First-principles data

- WSO6 (P4212): DFT (PBEsol) effective mass of electrons 1.02 m0
- MgCd2ZnS4 (Cm): optB88-vdW effective mass of electrons 0.17 m0
- Pb2ZrTiO6 (R3m), -3% uniaxial strain along [0001]: AM05 (remark: doubtful) effective mass of electrons 0.50 m0
- α-berlinite (AlPO4): RPBE effective mass of electrons 0.52 m0
- BaPb2Sn3O9 (P4/mmm), +1% isotropic strain within the (001) plane: DFT (PBEsol) effective mass of electrons 0.17 m0
- NaSbSeTe, nanosheet: DFT (PBEsol) (remark: doubtful) effective mass of electrons 0.10 m0
- SiC (P-6m2), +3.6% isotropic strain within the (0001) plane: rev-vdW-DF2 effective mass of electrons 0.35 m0; vs experiment: unstrained SiC (alpha, wurtzite, P63mc): electron mass = 0.6 m_e (300 K)
- TiSi2O6 (C222), -2.25% isotropic strain within the (100) plane: optB88-vdW (remark: doubtful) effective mass of electrons 3.00 m0
- LiYO2 (I41/amd), lattice parameters set to LiInO2 values: DFT (PBEsol) effective mass of electrons 0.77 m0
- MgZrS3 (P1): DFT (PBEsol) (remark: doubtful: it relaxed to a cell whose proportions differ from the given one's by over 8%) effective mass of electrons 0.57 m0
- ordered Ge2.5Si0.5N4 (R-3m), -3.6% uniaxial strain parallel to [1-100]: r2SCAN meta-GGA effective mass of electrons 0.36 m0
- BAlPSb (P3m1): DFT (PBE) effective mass of electrons 0.27 m0
- ScInO3 (R32), +3% isotropic strain within the (0001) plane: DFT (PBEsol) effective mass of electrons 0.33 m0
- Sr3Sn2O7 (I4/mmm): r²SCAN+SOC effective mass of electrons 0.34 m0
- Ba2ZrTiO6 (Pmm2), at 4 GPa: DFT (PBE) effective mass of electrons 0.75 m0
- CdZnTe2 (R3m), -2.4% biaxial strain in the (0001) plane: PBE+D3 effective mass of electrons 0.07 m0
- W2MoS3Se3, nanosheet, strained +3% along both in-plane axes: DFT (PBEsol) effective mass of electrons 0.36 m0
- PbHfSi2O8 (Imm2): DFT-LDA effective mass of electrons 0.29 m0
- LiAgCl2 (P4/mmm): DFT (PBEsol) effective mass of electrons 0.33 m0
- ordered MoSe0.75Te1.25 (Pm), -3% (001) biaxial strain, out-of-plane dimension fixed: rev-vdW-DF2 (remark: doubtful) effective mass of electrons 0.42 m0
- MgLaLuO4 (I4mm): mBJ effective mass of electrons 1.45 m0
- cubic InP (F-43m): DFT (PBEsol) effective mass of electrons 0.04 m0; vs experiment: electron mass = 0.0795 m_e
- ordered Cd0.75Zn0.25Te (Cm): r2SCAN meta-GGA effective mass of electrons 0.10 m0
- Li2TaNbO6 (C2), -1% uniaxial strain parallel to [010]: DFT (PBEsol) effective mass of electrons 1.56 m0